First-principles data

Task: estimate the r²SCAN result for SrAl<sub>2</sub>B<sub>2</sub>Se<sub>7</sub> in R32, #155.
Answer: formation energy -0.75 eV/atom

Q: What does PBE+D3(BJ) give for Li<sub>2</sub>Zn<sub>2</sub>NP in R3m, #160 (remark: doubtful: it includes the strain energy of another functional's geometry)?
A: The formation energy is -0.39 eV/atom.